Computed values

According to DFT-HSE06, C2H9AgN2O2 in P21/c has a theoretical bandgap of 4.52 eV.
At the r2SCAN+rVV10 level, monoclinic Li3(TeO3)(OH) in P21/m shows a stiffness coefficient c44 of 24.3 GPa, a stiffness coefficient c55 of 14.7 GPa, a stiffness coefficient c66 of 26.2 GPa, a stiffness coefficient c15 of -2.7 GPa, a stiffness coefficient c25 of 1.1 GPa and a stiffness coefficient c35 of -1.4 GPa.
According to r2SCAN+rVV10, orthorhombic Y2ZnSb in Amm2 has an average interband contribution to Im(ε) in the 800–2500 nm range of 19.
According to DFT-r2SCAN, trigonal Li2NpN2 in P-3m1 has a maximum local spin magnetic moment μ_spin within a sphere of 2.70 μB.
According to r2SCAN+rVV10, Na2LiBiBr6 in R3 has an E above hull of 15 meV/atom, a cohesive energy per atom of 2.91 eV per atom, a crystal density of 4.11 g/cm3 and an E_form (SOC) of -1.342 eV per atom.
At the DFT-r2SCAN level, orthorhombic W2Rh3Ir3 in Amm2 shows a bulk modulus B0 of 348 GPa.
According to DFT-r2SCAN, tetragonal Mg4NiRh5 in P4/mmm has a first-neighbor distance r(Ni–Rh) of 2.56 angstrom and a first-neighbor distance r(Mg–Rh) of 2.66 angstrom.
According to DFT-r2SCAN, hexagonal Sc2RhSi3 in P63/mmc has a colour parameter L* of 78, a redness (a*) of 1, a CIELAB b* of 3 and a colour coordinate C* (CIELAB) of 3.